DFT results

| Formula | System | Functional | Remark | Result |
|---|---|---|---|---|
| trimethylsilylated amorphous SiO2 (2.1 OSi(CH3)3 nm⁻², 2.1 OH nm⁻²) | etch step (*O)3Si(OSi(CH3)3) + H2O(g) → (*O)2Si(OH)(OSi(CH3)3) + *OH (H2O breaking the Si-O back bond), Si site with initial Si-O bond lengths of 1.59, 1.61, 1.65 and 1.65 Å, cleavage of the 1.65 Å bond, 1.45 nm² surface cell | r2SCAN+rVV10 | not checked against measurements; one patch of a glass that a learned potential made; one site of one small amorphous model | pre-reaction adsorption energy (negative = favorable) -0.37 eV; reaction energy from separated reactants to product -1.14 eV; reaction energy E_rxn of product formation at the best site located, referenced to infinitely separated reactants -1.44 eV |
| hydrogen-terminated germanium (110) with one Ge-H bond per top-layer atom | etch step (*Ge)(*GeH)GeF2 + H2O(g) → (*Ge)GeF2(OH) + *GeH2 (H2O breaking the Ge-Ge chain bond; once the site has reacted with 1 HF), 1.36 nm² slab model | HSE06-D3(BJ)//r2SCAN+rVV10 | not checked against measurements | pre-reaction adsorption energy (negative = favorable) -0.27 eV; reaction energy from separated reactants to product 0.46 eV |